Simulation summary

Formula  Symmetry  Case  Theory  Remark  Formation enthalpy [eV]
YPtGa3  I-4m2  neutral Vac(Pt), 25-atom cell, from the pure elements  PBEsol  -  1.9
ordered ZnSn0.5Ge0.5O3  R3  neutral Zn(Sn), 40-atom cell, from the pure elements  PBE+D3  doubtful: it includes the strain energy of another functional's geometry  2.9
beta-cristobalite silicon(IV) oxide  I-42d  neutral Vac(O), 24-atom cell, O-rich  PBEsol  -  5.2
ordered Hf0.75Zr0.25O2  P-42m  neutral Vac(Zr), 48-atom cell, from the pure elements  r2SCAN+rVV10  -  15.1
ordered Sc0.2In0.6Al0.2N  R3m  neutral Vac(N) (site 2 of 5), 30-atom cell, from the pure elements  r²SCAN  -  2.0
MgAl3  Cmmm  neutral Vac(Al) (next to 10 Al and 2 Mg), 32-atom cell, Al-rich  PBE  doubtful: it includes the strain energy of another functional's geometry  0.8
ScNbC2  R-3m  neutral Nb vacancy, under -0.5% of biaxial strain in the (0001) plane ({111} on the underlying cubic axes), 28-atom cell, from the pure elements  rev-vdW-DF2  doubtful: it includes the strain energy of another functional's geometry  9.2
Li2Mg  Cmcm  neutral Vac(Mg), 36-atom cell, Li-rich  PBE  -  0.5
In2PSb  P3m1  neutral In-on-Sb antisite (site 2 of 2), 32-atom cell, from the pure elements  PBEsol  doubtful  0.8
ordered MoSTe0.5Se0.5  P3m1  neutral Vac(Se) (site 2 of 2), 36-atom cell, from the pure elements  LDA  doubtful: it includes the strain energy of another functional's geometry  3.2
CuGaAl  F-43m  neutral Cu(Ga), 24-atom cell, from the pure elements  PBEsol  -  0.5
Zr4Co4BiSb3  P-43m  neutral Zr(Co), 24-atom cell, from the pure elements  rSCAN  doubtful: it includes the strain energy of another functional's geometry  5.2
C49-titanium disilicide  -  neutral Vac(Ti), 30-atom cell, Si-rich  PBEsol  -  1.0
ScLiSn  F-43m  neutral Sn-on-Sc antisite, 24-atom cell, from the pure elements  PET-MAD-S 1.6 (machine-learned potential)  -  1.6
HfTa2C3  I4/mmm  neutral Ta-on-Hf antisite, 30-atom cell, from the pure elements  PBEsol  -  0.7
KO3Br  R3m  neutral O vacancy, 45-atom cell, from the pure elements  PBE  -  0.8
Sn2SiGeO8  Immm  neutral Ge-on-Sn antisite, 24-atom cell, from the pure elements  PBEsol  -  0.1
Pt2Te3  C2/m  neutral Pt interstitial, 30-atom cell, Pt-rich  SevenNet-l3i5 (machine-learned potential)  doubtful: it includes the strain energy of another functional's geometry  0.9
α-dimanganese trioxide  Ia-3  neutral Vac(Mn) (site 1 of 2), 40-atom cell, Mn-rich  PBEsol  -  2.0
ordered Ge0.5SiSn0.5C  P3m1  neutral Vac(Ge), 24-atom cell, from the pure elements  PET-OMAD-S (machine-learned potential)  -  1.1
Cu3Au-type HfRh3  -  neutral Vac(Rh), 32-atom cell, Hf-rich  PBEsol  -  1.7
spinel CdAl2O4  Fd-3m  neutral Cd vacancy, 28-atom cell, from the pure elements  PBE  -  4.8
shandite-type Pd3Pb2S2  -  neutral Pd(Pb) (6-fold site), 28-atom cell, from the pure elements  PBE  doubtful: it includes the strain energy of another functional's geometry  1.2
PbSiGe2  P3m1  neutral Si-on-Ge antisite (next to 3 Ge and 1 Pb), 32-atom cell, from the pure elements  PBE  doubtful: it includes the strain energy of another functional's geometry  0.2
Zn2SSe  Cm  neutral S vacancy (site 1 of 3), 36-atom cell, from the pure elements  SevenNet-0 (machine-learned potential)  -  3.6
ordered Ga0.75Al0.25N  P3m1  neutral Li(i), under +3% of biaxial strain in the (0001) plane, 32-atom cell, from the pure elements  r²SCAN  doubtful: it includes the strain energy of another functional's geometry  2.7
ordered NbWS0.5Se3.5  P3m1  neutral Vac(Nb) (site 1 of 2), 48-atom cell, from the pure elements  PET-MAD-S 1.6 (machine-learned potential)  doubtful: it includes the strain energy of another functional's geometry  4.6
cubic tantalum(IV) carbide  -  neutral C(i), 32-atom cell, C-rich  SevenNet-0 (machine-learned potential)  -  3.9
TiPtSi2  Pm  neutral Vac(Pt) (next to 2 Pt, 6 Si and 2 Ti), 32-atom cell, from the pure elements  r2SCAN+rVV10  doubtful: it includes the strain energy of another functional's geometry  3.4
NbCrN  P4/nmm  neutral H(i), 24-atom cell, from the pure elements  PET-OMat-S (machine-learned potential)  -  0.3
Ga3Al3N5P  P3m1  neutral Vac(Ga) (site 1 of 3), 36-atom cell, from the pure elements  PBEsol  -  4.1
MgAl2  P-3m1  neutral Vac(Mg), 24-atom cell, Al-rich  LDA  doubtful: it includes the strain energy of another functional's geometry  1.0